Calculated properties

At the DFT-PBE level, tetragonal perovskite BaTiO$_{3}$ (-2.4% (110) biaxial strain) shows an energy relative to the unstrained cell of 12.03 meV/atom and a mean in-plane stress, positive in tension of -6.317 GPa.
At the DFT (r2SCAN) level, tetragonal ordered Ge$_{0.75}$Si$_{0.25}$ [#115] (-3% equibiaxial strain in (100), other strain components zero) shows an energy relative to the unstrained cell of 26.52 meV/atom and a mean in-plane stress, positive in tension of -6.847 GPa.
At the PET-OMat-S (machine-learned potential) level, a two-dimensional crystal of Zr$_{2}$SnPtSe$_{8}$ (uniaxial Δa/a$_{0}$ = -1.6%, with a the shortest lattice vector) shows an energy relative to the unstrained cell of 1.490 meV/atom and a uniaxial stress, positive in tension of -0.712 N/m.
At the DFT-PBEsol level, rock-salt CsCl [Fm-3m] (-1% biaxial strain in the (001) plane) shows an energy relative to the unstrained cell of 1.206 meV/atom and a mean in-plane stress, positive in tension of -0.411 GPa.